Simulation summary

Calculations on MoBeN2 (R3m) with derived from r2SCAN and from AFQMC on cohesion (with the RPA's size correction) yield a cohesive energy by AFQMC per volume of 0.666 eV/Å³.